Calculated properties

Within r²SCAN, the (01-15) face of CuGdO<sub>2</sub> (space group R-3m, no. 166) (half a layer of Cu termination above GdO<sub>2</sub>, from the bulk band edges) is found to have a CBM depth below vacuum of 1.55 eV.
The (001) face of CaCuF<sub>4</sub> (space group I4/mcm, no. 140) (half a layer of Cu termination above 2 F, from the bulk band edges) was studied in HSE, where its CBM depth below vacuum equals 3.73 eV.
Within HSE, NaSm₃SiS₇ (10-10) (space group P6₃) (top layer S, then S and Sm, from the bulk band edges) (remark: 4f levels left out) is found to have a CBM depth below vacuum of 3.58 eV.
The (100) face of rutile F<sub>2</sub>Mn (F termination above Mn, from the bulk band edges) was studied in HSE, where its CBM depth below vacuum equals 3.00 eV.
The (100) surface of CsCrP2O7 (space group P21/c) (ending in O over O, from the bulk band edges) was studied in HSE, where its CBM depth below vacuum equals 3.06 eV.
Experiment gives Ga2O3 (C2/m) an electron affinity of 4 eV. The (001) face of beta-Ga<sub>2</sub>O<sub>3</sub> (O termination above Ga, from the bulk band edges) was studied in r²SCAN, where its CBM depth below vacuum equals 5.33 eV.
The (001) face of Ba<sub>2</sub>O<sub>8</sub>Si<sub>3</sub> (space group P2<sub>1</sub>, no. 4) (O termination above Ba, from the bulk band edges) was studied in r²SCAN, where its CBM depth below vacuum equals 0.37 eV.
Within r²SCAN+rVV10, the (131) surface of Ca6Te5Se (space group C2/m) (ending in Ca6Te5Se over Ca6Te5Se, from the bulk band edges) is found to have a CBM depth below vacuum of 2.83 eV.